Calculated properties

## MgZnO2 (space group P3m1), P3m1 order with 50% unlike pairs
PBE results
length of lattice vector a: 3.300 Å
cell length c: 20.83 Å
crystal density: 4.114 g/cm3
mean distance to the closest neighbouring atom: 1.996 Å

## WO3 (space group Cmcm), +1.6% biaxial strain in the (010) plane
PBE results
length of lattice vector a: 5.601 Å
b: 5.455 Å
cell length c: 7.658 Å
crystal density: 6.580 g/cm3
mean distance to the closest neighbouring atom: 1.834 Å
shortest O–neighbor distance in the first coordination shell: 1.801 Å
measured: unstrained WO3 (P21/c): density 7.16 g/cm³

## orthorhombic Hf2TiNbN4 (space group Pmmm, orthorhombic)
PBEsol results
length of lattice vector a: 3.106 Å
b: 4.405 Å
cell length c: 6.250 Å
crystal density: 10.75 g/cm3
mean distance to the closest neighbouring atom: 2.183 Å
shortest N–neighbor distance in the first coordination shell: 2.154 Å

## hexagonal IrCoGe (space group P6_3/mmc, hexagonal), under an applied pressure of 6 GPa
PBEsol results
length of lattice vector a: 4.008 Å
cell length c: 5.324 Å
crystal density: 14.52 g/cm3
mean distance to the closest neighbouring atom: 2.430 Å
shortest Co–neighbor distance in the first coordination shell: 2.314 Å
longest Co–neighbour distance in the first coordination sphere: 2.314 Å